compound & space group & system & theory & remark & substitution energy [eV] \\
\hline
ordered Hf0.25Zr0.75N & P4/mmm & point defect O_N (next to 6 Zr), substitution level 1/16 & GAM & doubtful: it includes the strain energy of another functional's geometry & -1.6 \\
Hf2Ge & I4/mcm & Lu substituting for Hf, 1 in 16 & SOGGA11 & doubtful: it includes the strain energy of another functional's geometry & 0.4 \\
GaNiTi4N2 & P-6m2 & point defect Ge_Ga, substitution level 1/4 & DFT (PBEsol) & - & -0.3 \\
Al2Co4NbTi & P-4m2 & point defect Zr_Ti, substitution level 1/4 & r2SCAN+rVV10+SOC & - & 0.5 \\
chalcopyrite copper thiogallate & I-42d & point defect Au_Ga, substitution level 1/8 & DFT (PBEsol) & - & 2.4 \\
stannite CZSiS & - & point defect Cl_S, substitution level 1/16 & DFT (PBEsol) & doubtful & 1.8 \\
Zr2PS2 & R-3m & point defect Cl_S, substitution level 1/14 & r2SCAN+D3(BJ) & - & -0.4 \\
Sn3TaS8 & P2/m & point defect P_S (site 1 of 4), substitution level 1/16 & DFT (r2SCAN) & doubtful: it includes the strain energy of another functional's geometry & 2.2 \\
AlScLu2O6 & R3 & point defect Hf_Sc, substitution level 1/4 & DFT (PBEsol) & - & 1.7 \\
Al16Rh7Ti6 & Fm-3m & point defect Hf_Ti, substitution level 1/6 & DFT (PBEsol) & - & -0.3 \\
Au3PdLa2Ge4 & P4mm & point defect In_Au (5-fold site), substitution level 1/12 & DFT (r2SCAN) & - & 0.9 \\
NiAs-type TiSe & P63/mmc & Y substituting for Ti, 1 in 18 & DFT (LDA) & doubtful: it includes the strain energy of another functional's geometry & -0.2 \\
titanium trisulphide & P21/m & point defect Lu_Ti, substitution level 1/8 & r2SCAN+D3(BJ) & - & -0.2 \\
Al2VTi & P4/mmm & point defect Nb_Ti, substitution level 1/9 & DFT (PBEsol) & - & 0.2 \\
In7P2As2Sb3 & Cm & point defect Ge_As (site 2 of 2), substitution level 1/6 & DFT (PBEsol) & - & 0.9 \\
Y2Pt3Cu & P63/mmc & La substituting for Y, 1 in 12 & r2SCAN+SOC & doubtful: it includes the strain energy of another functional's geometry & 0.4 \\
Ca2Pt2In3Ga & Cm & Hf substituting for Ca (next to 3 Ga, 7 In and 3 Pt), 1 in 8 & DFT (r2SCAN) & - & 1.2 \\
ordered In0.5Ga0.5N & Pm & point defect Si_Ga (site 2 of 3), substitution level 1/6 & PBEsol+D3(BJ) & doubtful: it includes the strain energy of another functional's geometry & -0.8 \\
CaSr2BaSe4 & P2/m & point defect Te_Se (next to 2 Ba, 1 Ca and 3 Sr), substitution level 1/16 & PET-OMat-S (machine-learned potential) & - & 0.8 \\
Al2Cu2NiIrTi2 & P-4m2 & point defect Cd_Cu (site 1 of 2), substitution level 1/8 & GAM & doubtful: it includes the strain energy of another functional's geometry & 1.4 \\
monazite-type lanthanum orthoarsenate & - & point defect P_As, substitution level 1/4 & MACE-MPA-0 (machine-learned potential) & - & -4.0 \\
Al5Ag4Ca2 & Fmmm & point defect Sn_Al (site 3 of 3), substitution level 1/15 & DFT (PBEsol) & - & 0.2 \\
Mo5Ta3C4N4 & Cm & point defect B_C (site 3 of 3), substitution level 1/8 & hybrid DFT (HSE06) & - & 0.5 \\
Al10Cu2Pt3 & I4/mmm & point defect Zn_Cu, substitution level 1/4 & r2SCAN+rVV10 & - & 0.5 \\
Ga4AlN2P3 & R3m & Ge substituting for Ga (site 3 of 4), 1 in 12 & hybrid DFT (HSE06) & - & 1.7 \\
L12 TiPt3 & Pm-3m & Lu substituting for Ti, 1 in 8 & r2SCAN-L & doubtful: it includes the strain energy of another functional's geometry & -1.2 \\
lithium niobite & P63/mmc & point defect Pt_Nb, substitution level 1/8 & MACE-MPA-0 (machine-learned potential) & - & 4.6 \\
GaRuV & I4mm & point defect Mn_V, substitution level 1/9 & MACE-MPA-0 (machine-learned potential) & - & 0.2 \\
wurtzstannite copper zinc silicon selenide & - & B substituting for Zn, 1/4 substitution & hybrid DFT (HSE06) & doubtful: it includes the strain energy of another functional's geometry & 3.8 \\
L12 FePd3 & Pm-3m & Ir substituting for Fe, 1 in 8 & DFT (PBEsol) & - & 1.0 \\
Cu3Ca2Ge & P63/mmc & point defect Si_Ge, substitution level 1/6 & DFT (PBEsol) & - & 0.1 \\
BiSb3Te3 & C2/m & point defect Cl_Te (next to 3 Bi and 3 Sb), substitution level 1/18 & PET-MAD-S 1.6+D3(BJ) (machine-learned potential) & - & -0.7 \\